Simulation summary

1. dissociation of adsorbed RuO$_{3}$ into adsorbed RuO$_{2}$ and O on C-precovered Ru(0001) (3.9 C atoms per nm²), 1.02 nm² of surface per periodic cell: harmonic transition-state theory on optB88-vdW//rev-vdW-DF2 (remark: the same calculation in rev-vdW-DF2 missed its lab check on clean surfaces' barriers; the layer rearranges into a higher form than its reference, and a lower one may exist; an adsorbed state may be short-lived; the search may have missed a lower arrangement of the layer) log10 of the forward rate constant in s⁻¹ (200 °C) 12.3, log10 of the forward rate constant in s⁻¹ (300 °C) 12.5, log10 of the forward rate constant in s⁻¹ (400 °C) 12.6